Computed values

At the HSE06 level, C15H13BrN2O (#4) shows a calculated direct band gap of 4.29 eV and a calculated E_g^SOC of 4.21 eV.
According to r²SCAN, PtRuTa2 (#139) has a partial DOS of Ta 5d states at E_F per eV and Ta atom of 0.78, a partial DOS of Ru 4d states at E_F per eV and Ru atom of 0.43 and a partial DOS of Pt 5d states at E_F per eV and Pt atom of 0.18.
At the r²SCAN+rVV10 level, MgTl2Br8 (#15) shows a ⟨q_Bader⟩(Tl) of 1.08 e, a ⟨q_Bader⟩(Mg) of 1.71 e and a ⟨q_Bader⟩(Br) of -0.48 e.
According to r²SCAN, fluorite-type ScH2 (Fm-3m) has a reflectance at 450 nm of 37 %, a reflectance at 550 nm of 36 %, a reflectance at 633 nm of 33 % and a reflectance at 650 nm of 32 %.